DFT results

- Ca2Cu(PO4)2 in P-1: r²SCAN+U nearest neighbours (P–O) 1.53 Å, nearest neighbours (Cu–O) 1.94 Å, nearest neighbours (Ca–O) 2.34 Å
- YRhIrIn in F-43m: r2SCAN meta-GGA nearest neighbours (Rh–In) 2.86 Å, nearest neighbours (Y–Ir) 2.86 Å, nearest neighbours (Y–Rh) 2.86 Å
- FeIr2 in Cmcm: r2SCAN meta-GGA nearest neighbours (Ir–Ir) 2.64 Å, nearest neighbours (Fe–Ir) 2.65 Å
- LuCuZrS4 in Imma: r2SCAN meta-GGA nearest neighbours (Cu–S) 2.31 Å, nearest neighbours (Zr–S) 2.56 Å, nearest neighbours (Lu–S) 2.65 Å
- ScMoGe in P4/nmm: r2SCAN meta-GGA nearest neighbours (Mo–Ge) 2.69 Å, nearest neighbours (Mo–Mo) 2.69 Å, nearest neighbours (Sc–Ge) 2.78 Å
- ordered K0.625Na0.375Br in R-3m: r²SCAN+rVV10 nearest neighbours (Na–Br) 3.04 Å, nearest neighbours (K–Br) 3.16 Å
- Cs3RuOF5 in I4mm: r2SCAN meta-GGA nearest neighbours (Ru–O) 1.77 Å, nearest neighbours (Ru–F) 2.00 Å, nearest neighbours (Cs–F) 2.78 Å
- Cs3AcTa2O8 in P-3m1: r2SCAN meta-GGA nearest neighbours (Ta–O) 1.80 Å, nearest neighbours (Ac–O) 2.50 Å, nearest neighbours (Cs–O) 2.80 Å
- Ni3Ti3Te2O16 in Cm: r²SCAN+U nearest neighbours (Ni–O) 1.85 Å, nearest neighbours (Ti–O) 1.88 Å, nearest neighbours (Te–O) 1.90 Å
- Mo4Co2C in Fd-3m: r2SCAN meta-GGA nearest neighbours (Mo–C) 2.12 Å, nearest neighbours (Mo–Co) 2.42 Å
- La3CoGa5 in P-62m: r2SCAN meta-GGA nearest neighbours (Co–Ga) 2.75 Å, nearest neighbours (Ga–Ga) 2.79 Å, nearest neighbours (La–Co) 2.80 Å
- Bi2S3 in R-3c: r²SCAN+rVV10 nearest neighbours (Bi–S) 2.81 Å
- YCuAl3 in I4mm: r2SCAN meta-GGA nearest neighbours (Cu–Al) 2.34 Å, nearest neighbours (Y–Al) 3.08 Å
- Ti4Au2CN in P-3m1: r2SCAN meta-GGA nearest neighbours (Ti–N) 2.09 Å, nearest neighbours (Ti–C) 2.11 Å, nearest neighbours (Ti–Au) 2.84 Å
- Sc2ZrInB in P4/mmm: r2SCAN meta-GGA nearest neighbours (Sc–B) 2.32 Å, nearest neighbours (Zr–B) 2.35 Å, nearest neighbours (Zr–In) 3.28 Å
- K4Ce3PmS8 in R-3m: r²SCAN+rVV10 nearest neighbours (Pm–S) 2.85 Å, nearest neighbours (Ce–S) 2.87 Å, nearest neighbours (K–S) 3.21 Å
- MgPd6Au8 in R-3: r2SCAN meta-GGA nearest neighbours (Pd–Pd) 2.67 Å, nearest neighbours (Mg–Pd) 2.73 Å, nearest neighbours (Au–Au) 2.74 Å
- AgZnF6 in P-31c: r2SCAN meta-GGA nearest neighbours (Zn–F) 1.99 Å, nearest neighbours (Ag–F) 2.00 Å
- Cs2PbMnBr6 in P-3m1: r²SCAN+U+rVV10 nearest neighbours (Mn–Br) 2.72 Å, nearest neighbours (Pb–Br) 2.98 Å, nearest neighbours (Cs–Br) 3.82 Å
- Na2CuZnF6 in P21/c: r²SCAN+U nearest neighbours (Cu–F) 1.90 Å, nearest neighbours (Zn–F) 1.98 Å, nearest neighbours (Na–F) 2.27 Å
- C14H13ClHgN4O3 in Cc: r²SCAN+rVV10 nearest neighbours (Hg–Cl) 2.29 Å
- Ra2AmF8 in C2/m: r2SCAN meta-GGA nearest neighbours (Am–F) 2.13 Å, nearest neighbours (F–F) 2.44 Å, nearest neighbours (Ra–F) 2.70 Å
- CrNi8Ir2 in C2/m: r2SCAN meta-GGA nearest neighbours (Ni–Ni) 2.45 Å, nearest neighbours (Ni–Ir) 2.49 Å, nearest neighbours (Cr–Ni) 2.50 Å
- AcSAt in R-3m: r²SCAN+rVV10 nearest neighbours (Ac–S) 2.93 Å, nearest neighbours (Ac–At) 3.56 Å